[rev-vdW-DF2] Sb4S3 [R-3m]: formation energy = -0.23 eV/atom
[r2SCAN] Cu6Sn5 [C2/c]: formation energy = 0.02 eV/atom; vs experiment: formation enthalpy -77.4 kJ/mol (η', 298 K)
[OFR2] LaOs2Ga2C [P4/mmm]: formation energy = -0.35 eV/atom
[SevenNet-0 (machine-learned potential)] Hf2Ti2BiSb [I4mm]: formation energy = -0.38 eV/atom
[r2SCAN+D3(BJ)] C2H8CdI2N4O2 [P21/c]: formation energy = -0.63 eV/atom
[r2SCAN] Au4In3Sb3 [P3m1]: formation energy = -0.13 eV/atom
[rMS-RPBEl] Ce2ZnNiN [P4/mmm]: formation energy = -0.32 eV/atom
[AM05] Ti4InP3 [P63/mmc] (remark: doubtful: it includes the strain energy of another functional's geometry): formation energy = -0.98 eV/atom